Within AM05, a Bi_Cd center in CdAs₂ (I4₁22) (1-in-8 replacement) (remark: doubtful: the moment doesn't fit the electron count, so bands are partly filled on this k-mesh) is found to have a calculated energy of the lowest unoccupied state relative to the highest occupied state of 0.000 eV.
Within HSE06, the (010) face of ordered MoSi₀.₅Ge₁.₅ (Cm) (6.5 Å slab) is found to have a calculated band-gap energy of 0.00 eV.
A neutral Va_Pt center in PtPd (P6̄m2) (in the platinum-rich limit, using a cell of 36 atoms) was studied in HSE06 (remark: doubtful: it includes the strain energy of another functional's geometry), where its formation energy equals 1.48 eV.
Within HSE06, a Ca_Zr center in scheelite ZrGeO₄ (1-in-4 replacement) is found to have a calculated widest band gap in the vicinity of the Fermi level of 4.626 eV, a calculated energy of the lowest unoccupied state relative to the highest occupied state of 0.000 eV, a total spin moment ms of the cell of 2 μ_B and a largest atomic spin magnetic moment of 0.301 μ_B.
A Sn_As center (site 1 of 2) in In₂Al₂PAs₃ (Amm2) (1-in-12 replacement) was studied in TASK, where its total spin moment ms of the cell equals 0.926 μ_B and its largest atomic spin magnetic moment equals 0.219 μ_B.
Within HSE06, W substituting for Mo in MoP (P3m1) (1 in 18) is found to have a density of electronic states g(E) within roughly 0.4 eV on either side of the Fermi level of 0.319 states/eV per atom.
A neutral Va_W center (site 3 of 6) in ordered Hf₀.₅Ti₀.₅W₇ (Cmmm) (32-atom supercell) was studied in HSE06, where its density of electronic states g(E) within roughly 0.4 eV on either side of the Fermi level equals 0.440 states/eV per atom.
Within PBEsol, HfRhCoGa (F4̄3m) is found to have a lowest Γ-point phonon frequency excluding acoustic modes (imaginary reported as negative) of 177.6 cm⁻¹.
Within PBEsol, a neutral Va_Pt center in LaPt₂Al₃ (P6/mmm) (36-atom supercell) is found to have a density of electronic states g(E) within roughly 0.4 eV on either side of the Fermi level of 0.517 states/eV per atom.
Within r2SCAN, Pb substituting for Zr (next to 6 C) in Zr8In2C3N3 (P-3m1) (1 in 24) is found to have a lattice parameter along the a axis of 3.331 Å, a length of lattice vector c of 25.59 Å, a doped-site bond distance d_avg, averaged over the 6 nearest neighbours of 2.482 Å and a relative change in volume per atom of 0.801 %.
The (100) face of RhPt₂Zn (I4/mmm) (5.8 Å slab) was studied in optPBE-vdW, where its density of electronic states g(E) within roughly 0.2 eV on either side of the Fermi level equals 0.986 states/eV per atom and its largest atomic spin magnetic moment equals 0.000 μ_B.
A neutral Cuᵢ center in CaAg₂ZnF₈ (C2/m) (24-atom supercell) was studied in r2SCAN, where its density of electronic states g(E) within roughly 0.4 eV on either side of the Fermi level equals 0.236 states/eV per atom, its spin polarisation in the vicinity of the Fermi level equals -70.37 %, its total spin moment ms of the cell equals 3 μ_B and its largest atomic spin magnetic moment equals 0.765 μ_B.